| Crystal | Symmetry | System | Theory | Remark | Result | experimental value |
|---|---|---|---|---|---|---|
| Pd2CrO6 | - | two-dimensional crystal | DFT-PBEsol | - | maximum atom-resolved spin moment 1.756 μ_B | - |
| elpasolite CrNaK2F6(110) surface | - | 11.7 Å slab | N12 | - | maximum atom-resolved spin moment 2.752 μ_B | - |
| YbVO4 | I41/amd | - | HSEsol | - | maximum atom-resolved spin moment 0.954 μ_B | - |
| Sn3Lu5 | P63/mcm | point defect Ti_Lu (8-fold site), Ti doping level: 5% | DFT-PBEsol | doubtful | maximum atom-resolved spin moment 0.831 μ_B | - |
| CuFeSbAsO6 | R3 | - | EV93 | - | maximum atom-resolved spin moment 1.877 μ_B | - |
| UGeO4 | I41/a | - | PBEsol+SOC | doubtful: the moment doesn't fit the electron count, so bands are partly filled on this k-mesh | maximum atom-resolved spin moment 1.610 μ_B; largest magnitude of the atomic orbital moment μ_L 2.197 μ_B | - |
| Fe2Nb2O7 | C2/m | (110) surface, 10.0 Å film | DFT-PBEsol | - | maximum atom-resolved spin moment 3.359 μ_B | - |
| Tl2ReCl2Br4 | C2/m | - | optB86b-vdW | not the ground state | maximum atom-resolved spin moment 2.291 μ_B | - |
| CuNaF3(001) surface | Pnma | 10.7 Å slab | SOGGA | - | maximum atom-resolved spin moment 0.689 μ_B | - |
| CoSrO6At | P312 | point defect O_i (q = 0), supercell of 27 atoms | DFT-HSE06 | doubtful: differences from other cells or methods may come from unequal k-meshes, smearings or other settings | maximum atom-resolved spin moment 1.334 μ_B | - |
| In2VO5 | Cmcm | - | DFT-HSE06 | - | maximum atom-resolved spin moment 0.851 μ_B | - |
| SnZr2HfSe8 | P-3m1 | substitutional vanadium on the hafnium site, 1 out of 4 | DSH | - | maximum atom-resolved spin moment 1.466 μ_B | - |
| CaC2-type BaO2 | - | point defect Si_O, 1 out of 16 | DFT-r2SCAN | doubtful | maximum atom-resolved spin moment 0.179 μ_B | - |
| AlIrMnNb(110) surface | F-43m | 10.7 Å slab | DFT-HSE06 | - | maximum atom-resolved spin moment 4.222 μ_B | - |
| CoAg2Ca2O2S2 | I4/mmm | - | BEEF-vdW | doubtful | maximum atom-resolved spin moment 1.688 μ_B | - |
| MnGeCl4 | C2/m | - | rev-vdW-DF2 | - | maximum atom-resolved spin moment 4.405 μ_B | - |
| WMnO4 | P-1 | - | HISS | - | maximum atom-resolved spin moment 4.338 μ_B | WMnO4 (P2/c): ordered moment 4.42 μB (for Mn) |
| CrCuSr2O3S(100) surface | P4/nmm | 3.9 Å slab | DFT-r2SCAN | - | maximum atom-resolved spin moment 2.419 μ_B | - |
| Tl12Li3SF14 | P1 | - | DFT-r2SCAN | - | maximum atom-resolved spin moment 0.346 μ_B | - |
| HgCuF5 | P-1 | - | DFT-r2SCAN | - | maximum atom-resolved spin moment 1.056 μ_B | - |
| Sr2CoZnO2Se2 | Cm | - | DFT-r2SCAN | - | maximum atom-resolved spin moment 2.277 μ_B | - |
| BiCuTlCl6(100) surface | C2 | 13.8 Å slab | DFT-PBEsol | - | maximum atom-resolved spin moment 0.498 μ_B | - |
| RuRb2I6 | Fm-3m | - | r2SCAN+rVV10 | - | maximum atom-resolved spin moment 1.467 μ_B | - |
| Al2MnWO8 | Cmmm | - | AM05 | - | maximum atom-resolved spin moment 2.641 μ_B | - |